First-principles data

Calculations on the recoil ejection of Cu from the surface of initially bare Cu(111), then modified (added O: 1.5 per nm²) (kick along the outward normal to the Cu atom, which has 9 Cu-Cu and 1 Cu-O bonds to the surface and lies 1.09 Å below the highest atom, 0.66 nm² cell at 0 K, one trajectory after a recoil of 6.243 eV) with r2SCAN molecular dynamics yield an upward displacement of the Cu atom at 13.57 fs of 0.58 Å, an upward displacement of the Cu atom at 24.73 fs of 1.02 Å, an upward displacement of the Cu atom at 38.92 fs of 1.55 Å, an upward displacement of the Cu atom at 54.69 fs of 2.08 Å, an upward displacement of the Cu atom at 69.46 fs of 2.52 Å and an upward displacement of the Cu atom at 90.45 fs of 3.04 Å.